First-principles data

Pb2CuF6 in I4/mmm
functional: DFT (r2SCAN)
heat of formation: -2.3 eV/atom

Na2ZnO2 in Pbcn
functional: DFT (r2SCAN)
heat of formation: -1.5 eV/atom
experimental value: Na2ZnO2 (phase not stated): formation enthalpy = -188 kcal/mol (298 K)

SnBr2 in Fm-3m
functional: r²SCAN+rVV10
heat of formation: -0.7 eV/atom
experimental value: SnBr2 (Pnma): formation enthalpy = -63.6 kcal/mol (single crystal, 298 K)

NaGd2IrS2 in P-3m1
functional: DFT (r2SCAN)
heat of formation: -1.5 eV/atom

laitakarite (Bi4Se3) in R-3m
functional: DFT-PBE
heat of formation: -0.3 eV/atom

Sr4Fe2Ga2O11 in Fmmm
functional: r²SCAN+U
heat of formation: -2.4 eV/atom

potassium tetrafluoroborate in F-43m
functional: DFT-PBE
heat of formation: -3.0 eV/atom
experimental value: KBF4 (Pnma): formation enthalpy = -1887 kJ/mol (single crystal, 298 K, reaction calorimetry)

LuPd2Pb in P6_3/mmc
functional: DFT (r2SCAN)
heat of formation: -0.7 eV/atom

LiEu2RhN2 in Pmmm
functional: DFT (r2SCAN)
heat of formation: -0.8 eV/atom

monoclinic Cu2SiS3 in Cc
functional: DFT (r2SCAN)
heat of formation: -0.6 eV/atom

IrTeCl in Pnma
functional: r²SCAN+D4
heat of formation: -0.5 eV/atom

Na2TiN2 in P4_2/mcm
functional: hybrid DFT (HSE06)
heat of formation: -0.7 eV/atom

YNiPd2H in P4/mmm
functional: DFT (r2SCAN)
heat of formation: -0.5 eV/atom

TaMoC in Pca2_1
functional: DFT (r2SCAN)
heat of formation: -0.4 eV/atom

LiCu4FeO8 in C2/m
functional: DFT (r2SCAN)
heat of formation: -0.9 eV/atom

CuZn2GaS4 in I-42m
functional: r²SCAN+rVV10
heat of formation: -0.8 eV/atom

Cs2NiI4 in I4/mmm
functional: r²SCAN+rVV10
heat of formation: -1.1 eV/atom

Ac3O3I2Cl in P2_1/m, no spin
functional: r²SCAN+rVV10
heat of formation: -3.2 eV/atom

SrPr3IrP3 in R-3m
functional: DFT-PBEsol
heat of formation: -1.2 eV/atom

Na4Al3I13 in P-43m
functional: DFT-PBE
heat of formation: -0.9 eV/atom

ordered Mg0.5Cd0.5Te in I-42d
functional: DFT (r2SCAN)
heat of formation: -0.8 eV/atom

LuIr2B2 in P4/nmm, no spin
functional: DFT (r2SCAN)
heat of formation: -0.7 eV/atom

monoclinic Nb6C5
functional: DFT (r2SCAN)
heat of formation: -0.7 eV/atom

Rb2Pt3S4 in Fmmm
functional: hybrid DFT (HSE06)
heat of formation: -0.9 eV/atom